| crystal | symmetry | theory | remark | alloy formation enthalpy from the Pm-3m parent compounds NiAl and NiMn [meV/atom] |
|---|---|---|---|---|
| cubic Al3MnNi4 | Im-3m | DFT-PBE | not the ground state; doubtful: it includes the strain energy of another functional's geometry | -9.910 |